First-principles data

Crystal & System & Theory & Remark & Result \\
\hline
hydroxylated α-quartz SiO2(0001) (9.7 geminal silanols/nm²) & etch step (*O)SiF3 + FNO(g) → *ONO + SiF4(g) (FNO breaking the last Si-O back bond; once the site has reacted with 1 HF), simulation cell of 1.44 nm² & RPBE//r²SCAN+rVV10 & r2SCAN+rVV10 missed its lab check on barriers; a lower path may exist & activation barrier relative to the adsorbed reactants 1.49 eV; E(TS) − E(separated reactants) 1.52 eV; ΔE‡_rev (adsorbed products → TS) 1.60 eV; overall energy barrier (largest increase from any state to a subsequent one, including desorption) 1.52 eV \\
Ge(110), with one H on each top Ge atom & etch step (*Ge)(*GeH)GeBr2 + HBr(g) → (*Ge)GeBr3 + *GeH2 (HBr breaking the Ge-Ge chain bond; once the site has reacted with 1 HBr), 1.36 nm² cell & HSE06-D3(BJ)//r²SCAN+rVV10 & r2SCAN+rVV10 missed its lab check on barriers; other bonds change too & activation barrier relative to the adsorbed reactants 1.44 eV; E(TS) − E(separated reactants) 1.15 eV; ΔE‡_rev 1.01 eV; overall barrier height (largest energy of any state relative to any preceding state) 1.44 eV \\
clean InN(000-1)-(2×2) surface with In adatoms & reaction N2H4(g) → NH2* + NH2* (dissociative adsorption; NH2 goes to the In adatom and NH2 to the N rest atom) at an adatom and the nearest rest atom (bare In and bare N), A = 1.30 nm² per surface cell & HSE06-D3(BJ)//r²SCAN+rVV10 & r2SCAN+rVV10 missed its lab check on barriers & activation barrier relative to the adsorbed state 1.58 eV; apparent activation energy (TS relative to the separated reactants) 0.03 eV; backward reaction barrier 2.59 eV \\
bare α-Al2O3(0001) & reaction SiH2Cl2 → SiH2Cl* + Cl* (dissociative adsorption), 1.37 nm² cell & rev-vdW-DF2//r²SCAN+rVV10 & r2SCAN+rVV10 missed its lab check on barriers & energy barrier relative to the adsorbed reactants 0.16 eV; ΔE‡ relative to separated reactants -0.71 eV; ΔE‡_rev 1.09 eV \\
a-Si3N4 with 4.3 NH2/nm² and 4.3 NH/nm² & etch step (*N)3SiF + HF(g) → (*N)2SiF2 + *NH (HF breaking the Si-N back bond, with a neighbouring group of the surface as the proton's relay), site: Si, initial bonds: F 1.60 Å, N 1.73 Å, N 1.76 Å, N 1.78 Å, bond broken: 1.78 Å, cell area: 1.16 nm² & RPBE//r²SCAN+rVV10 & r2SCAN+rVV10 missed its lab check on barriers; a higher saddle may lie on the way; its edge-sharing tetrahedra may be unusually reactive; one patch of a glass that a learned potential made; one site of one small amorphous model; the surface is metastable, as it has a lower form & activation barrier relative to the adsorbed reactants 1.60 eV; E(TS) − E(separated reactants) 1.12 eV; ΔE‡_rev 2.69 eV \\
otherwise unpassivated GaAs(110) surface & reaction Ga(C2H5)2* → GaC2H5* + H* + C2H4(g) (β-hydride elimination; the group's β H atom goes to a surface Ga atom that is three or more bonds from its site) at two bonded surface atoms (Ga-H and As-Ga(C2H5)2), A = 1.35 nm² per surface cell & HSE06-D3(BJ)//r²SCAN+rVV10 & not checked against measurements & E_a 1.46 eV; ΔE‡_rev (adsorbed products) 0.54 eV; overall energy barrier including desorption (largest rise from any state to a later one) 1.57 eV \\
bare Pd(111) & reaction Ti(NMe2)4 → Ti(NMe2)3* + NMe2* (dissociative adsorption), 1.05 nm² cell & r²SCAN+rVV10 & this method missed its lab check on barriers; crowded by its periodic images; r2SCAN+rVV10's magnetism here may be an artefact; the saddle may be that of another motion & activation barrier relative to the adsorbed state 0.76 eV; apparent activation energy (TS relative to the separated reactants) -2.29 eV; backward reaction barrier 0.03 eV; energetic span δE, max(E_j − E_i) with state j after state i 0.76 eV \\
bare Cu2O(111) & etch step F2(g) → F (on 1 Cu) + F (on 3 Cu), with the surface's Cu-Cu and Cu-Cu formed, and Cu-Cu and Cu-Cu parted (F2 breaking its F-F bond), 1.24 nm² cell & r²SCAN+rVV10 & not checked against measurements; a spin crossing wasn't calculated; no saddle was found; the surface is metastable, as it has a lower form & E_a from the start of the path 0.00 eV \\
ZnF2(110) & ligand transfer F* + Zn(CH3)2 → CH3* + ZnF(CH3), which hands CH3 to a top Zn atom (originally bonded to 5 F), 1.65 nm² cell & rev-vdW-DF2//r²SCAN+rVV10 & r2SCAN+rVV10 missed its lab check on barriers & activation barrier relative to the adsorbed state 0.17 eV; energy of the transition state relative to the isolated reactants -0.44 eV; barrier for the reverse step, starting from the adsorbed products 0.08 eV; overall barrier including desorption (largest rise from any state to a later one) 1.54 eV \\
otherwise unpassivated Si(001)-(2×1) & reaction SiHCl2* → SiCl2* + H* (decomposition of an adsorbed fragment; the group's H moves to a surface Si atom that is three or more bonds from its site, and its Si atom bonds to a surface Si atom that is two bonds from its site) at the two atoms of one dimer (Si-SiHCl2 and Si-H), A = 2.36 nm² per surface cell & r²SCAN+rVV10 & this method missed its lab check on barriers; a lower path may exist; the reference surface relaxed to a lower form & E_a 1.49 eV \\
fluorinated rutile SnO2(110), with 9.3 F per nm² & ligand transfer F* + Si(CH3)4 → CH3* + SiF(CH3)3, which hands CH3 to a top Sn atom (originally bonded to 5 O and 1 F), 1.29 nm² cell & HSE06-D3(BJ)//r²SCAN+rVV10 & r2SCAN+rVV10 missed its lab check on barriers; a higher saddle may lie on the way; a lower path may exist; sensitive to the slab's thickness & activation barrier relative to the adsorbed state 1.22 eV; energy of the transition state relative to the isolated reactants 0.73 eV; barrier for the reverse step, starting from the adsorbed products 1.55 eV \\
amorphous La2Si2O7 network & reaction Si-O + H2 → Si-H + H-O of one molecule with one Si-O bond, attack on Si with 4 O ligands, at one bond of length 1.63 Å selected for a low TS, leaving O attached to 1 Si and 2 La at 99° and 124° relative to the bond & rev-vdW-DF2 on r²SCAN+rVV10 geometries & barely checked against measurements; a learned potential made the glass; other bonds change too; probably about 0.2 eV too low, to judge by coupled cluster on molecules; the search is unsure in glasses with a metal; the highest of 2 saddles; includes the molecule's move from another atom, where it may react more easily; a higher saddle may lie on the way & activation barrier ΔE‡ referenced to the molecule's most stable precursor state at the bond 0.76 eV \\
aminated monoclinic HfO2(001), with 3.8 bridging NH2 and 3.8 bridging OH per nm² & reaction N-H* + SiH3(NiPr2) → N-SiH3* + HNiPr2 (first ligand exchange), 1.06 nm² cell & RPBE//r²SCAN+rVV10 & r2SCAN+rVV10 missed its lab check on barriers & energy barrier relative to the adsorbed reactants 1.49 eV; ΔE‡ relative to separated reactants 1.90 eV; ΔE‡_rev (adsorbed products → TS) 0.42 eV \\
hydrogen-terminated 4H-SiC(11-20) surface & reaction Al(CH3)3(g) + H* → Al(CH3)2* + CH4(g) (exchange with a surface group; the two bonds swap partners) at a surface Si atom, in-plane supercell area of 1.07 nm² & HSE06-D3(BJ)//r²SCAN+rVV10 with a CCSD(T) cluster correction & not checked against measurements & energy barrier relative to the adsorbed reactants 1.91 eV; ΔE‡ relative to separated reactants 1.19 eV; ΔE‡_rev (adsorbed products → TS) 1.66 eV; overall energy barrier including desorption (largest rise from any state to a subsequent one) 1.91 eV \\
otherwise hydrogen-covered germanium (001)-(2×1) surface & reaction Si2H6(g) → SiH3* + SiH3* (dissociative adsorption; SiH3 goes to the Ge atom and SiH3 to the Ga atom) at the two atoms of one dimer (bare Ge and bare Ga), A = 2.56 nm² per surface cell & HSE06-D3(BJ)//r²SCAN+rVV10 & r2SCAN+rVV10 missed its lab check on barriers & activation barrier relative to the adsorbed state 0.62 eV; apparent activation energy (TS relative to the separated reactants) 0.03 eV; energetic span δE, max(E_j − E_i) with state j after state i 0.62 eV \\
6-fold site of α-AlF3(01-12) & ligand transfer F* + Al(C2H5)3 → C2H5* + AlF(C2H5)2, which hands C2H5 to a top Al atom (originally bonded to 6 F), surface area of 1.92 nm² per cell & RPBE//r²SCAN+rVV10 & r2SCAN+rVV10 missed its lab check on barriers; a higher saddle may lie on the way; a lower path may exist & activation barrier relative to the adsorbed state 1.17 eV; energy of the transition state relative to the isolated reactants 1.11 eV; barrier for the reverse step, starting from the adsorbed products 0.55 eV \\
bare anatase TiO2(001) surface & etch step CF4(g) → CF3 (on 1 O and 1 Ti) + F (on 1 Ti), with the surface's Ti-O parted (CF4 breaking its C-F bond), surface area of 1.28 nm² per cell & r²SCAN+rVV10 & not checked against measurements; a higher saddle may lie on the way; the saddle covers only a later part of the step; the surface is metastable, as it has a lower form & activation barrier relative to the adsorbed state 1.66 eV; energy of the transition state relative to the isolated reactants 1.38 eV; highest overall barrier between any state and a later state on the energy profile 1.66 eV \\
bare bixbyite-type Sc2O3(111) & ligand transfer O* + Hacac → O-H* + acac*, which hands acac to a top Sc atom (originally bonded to 5 O), surface area of 1.67 nm² per cell & ωB97M-V//r²SCAN+rVV10 & not checked against measurements; a lower path may exist & activation barrier relative to the adsorbed state 0.20 eV; energy of the transition state relative to the isolated reactants -1.49 eV; backward reaction barrier 0.92 eV; highest overall barrier between any state and a later state on the energy profile 0.20 eV \\
bare Ta(110) & reaction BCl3 → BCl2* + Cl* (dissociative adsorption), 1.23 nm² cell & r²SCAN+rVV10 & this method missed its lab check on barriers & activation barrier relative to the adsorbed state 0.05 eV; apparent activation energy (TS relative to the separated reactants) -2.51 eV; backward reaction barrier 1.43 eV \\
β-PbF2(111) & ligand transfer F* + SiHCl(CH3)2 → Cl* + SiHF(CH3)2, which hands Cl to a top Pb atom (originally bonded to 7 F), 1.35 nm² cell & r²SCAN+rVV10 & this method missed its lab check on barriers & activation barrier relative to the adsorbed state 0.43 eV; energy of the transition state relative to the isolated reactants -0.05 eV \\
hydroxylated wurtzite ZnO(10-10), with 3.0 terminal OH, 3.0 bridging OH and 3.0 H2O per nm² & reaction O-H* + BCl3 → O-BCl2* + HCl (first ligand exchange), 1.34 nm² cell & r²SCAN+rVV10 & this method missed its lab check on barriers; other bonds change too; the products lie above the transition state; the saddle covers only part of the step & activation barrier relative to the adsorbed state 0.44 eV; apparent activation energy (TS relative to the separated reactants) -1.48 eV \\
HfF4(100) & ligand transfer F* + AlH(CH3)2 → H* + AlF(CH3)2, which hands H to a top Hf atom (originally bonded to 6 F), 1.52 nm² cell & r²SCAN+rVV10 & this method missed its lab check on barriers; a higher saddle may lie on the way; a lower path may exist & activation barrier relative to the adsorbed state 0.60 eV; energy of the transition state relative to the isolated reactants -1.33 eV; barrier for the reverse step, starting from the adsorbed products 0.32 eV; overall barrier including desorption (largest rise from any state to a later one) 2.38 eV \\
H-covered Ge(001)-2×1 & reaction SiH4(g) + H* → SiH3* + H2(g) (exchange with a surface group; the molecule's Si atom gives one of its own H atoms to the leaving group, and takes the surface's) at a surface Sn atom next to Ge, 2.56 nm² cell & ωB97M-V//r²SCAN+rVV10 & not checked against measurements; a lower path may exist & activation barrier relative to the adsorbed state 2.56 eV; apparent activation energy (TS relative to the separated reactants) 2.29 eV; ΔE‡_rev (adsorbed products) 2.64 eV; overall energy barrier including desorption (largest rise from any state to a later one) 2.56 eV \\
clean AlN(000-1)-(2×2) surface with Al adatoms & reaction Al(CH3)3(g) → Al(CH3)2* + CH3* (dissociative adsorption; Al(CH3)2 goes to the N rest atom and CH3 to the Al adatom) at an adatom and the nearest rest atom (bare Al and bare N), A = 1.00 nm² per surface cell & RPBE//r²SCAN+rVV10 & r2SCAN+rVV10 missed its lab check on barriers & activation barrier relative to the adsorbed state 0.10 eV; apparent activation energy (TS relative to the separated reactants) -1.97 eV \\
otherwise uncovered GaP(110) & reaction CH3* → CH2* + H* (decomposition of an adsorbed fragment; the group's H moves to a surface P atom that is three or more bonds from its site, and its C atom bonds to a surface Ga atom that is two bonds from its site) at two bonded surface atoms (Ga-CH3 and P-H), in-plane supercell area of 1.25 nm² & rev-vdW-DF2//r²SCAN+rVV10 & r2SCAN+rVV10 missed its lab check on barriers & E_a 2.80 eV; ΔE‡_rev 0.79 eV \\
LaCl3(10-10) surface & ligand transfer Cl* + Hacac → acac* + HCl, which hands acac to a top La atom (originally bonded to 8 Cl), surface area of 1.96 nm² per cell & ωB97M-V//r²SCAN+rVV10 & r2SCAN+rVV10 missed its lab check on barriers; a lower path may exist & activation barrier relative to the adsorbed state 0.98 eV; energy of the transition state relative to the isolated reactants -0.50 eV; barrier for the reverse step, starting from the adsorbed products 0.06 eV; overall barrier including desorption (largest rise from any state to a later one) 1.19 eV \\
otherwise H-terminated Si(110) & reaction Ge2H5* + H* → GeH2* + GeH4(g) (elimination from an adsorbed fragment; the group's GeH3 leaves with the other site's H, and its Ge atom bonds to that site) at two bonded surface atoms (Ge-Ge2H5 and Ge-H), in-plane supercell area of 1.25 nm² & rev-vdW-DF2//r²SCAN+rVV10 & not checked against measurements; the saddle may be that of another motion & activation barrier (largest energy increase from a minimum to a saddle) 2.00 eV; backward barrier, taken as the largest minimum-to-saddle rise 0.51 eV \\
otherwise unpassivated GaN(10-10) surface & reaction Ga(CH3)3(g) + NH2* → NH(Ga(CH3)2)* + CH4(g) (exchange with a surface group; the two bonds swap partners) at a surface Ga atom, next to an H-covered N atom, in-plane cell area 1.32 nm² & ωB97M-V//r²SCAN+rVV10 & not checked against measurements; a higher saddle may lie on the way; the saddle covers only a later part of the step & activation barrier relative to the start of the reaction pathway 1.69 eV; apparent activation energy (TS relative to the separated reactants) -1.36 eV \\